Sr$_{3}$WO$_{6}$ (P2$_{1}$/c) was studied in HSE06, where its ΔE$_{f}$ equals -2.78 eV/atom.
Within r2SCAN, Li$_{2}$Sr$_{3}$Al$_{2}$ON$_{4}$ (P2$_{1}$/c) is found to have a ΔE$_{f}$ of -1.39 eV/atom.
MgScHfN$_{3}$ (Imm2) was studied in r2SCAN, where its ΔE$_{f}$ equals -1.86 eV/atom.
Cs30CdGe32 (P2) was studied in HSEsol, where its ΔE$_{f}$ equals -0.22 eV/atom.
Within PBEsol, Pt$_{6}$ZnGa$_{5}$ (P$\bar{6}$2m) is found to have a ΔE$_{f}$ of -0.59 eV/atom.
KNaNb$_{2}$Te$_{4}$ (P$\bar{3}$m1) was studied in r²SCAN+rVV10, where its ΔE$_{f}$ equals -0.78 eV/atom.
Within r²SCAN+rVV10, PtSn$_{2}$Te (P$\bar{3}$m1) is found to have a ΔE$_{f}$ of -0.29 eV/atom.
CdZn$_{3}$Te$_{4}$ (P$\bar{4}$3m) was studied in HSEsol, where its ΔE$_{f}$ equals -0.56 eV/atom.
NaBa$_{2}$La$_{5}$Zn$_{18}$Si$_{6}$ (P4/mmm) was studied in r²SCAN+rVV10, where its ΔE$_{f}$ equals -0.39 eV/atom.
Within r2SCAN, ZrTiTaWN$_{5}$ (R3m) is found to have a ΔE$_{f}$ of -1.16 eV/atom.
Within r²SCAN+rVV10, Mg$_{8}$MoCd$_{8}$Sn$_{15}$As$_{32}$ (P$\bar{4}$) is found to have a ΔE$_{f}$ of -0.27 eV/atom.
Ni$_{3}$P$_{2}$ (I4/mmm) was studied in r2SCAN, where its ΔE$_{f}$ equals -0.48 eV/atom.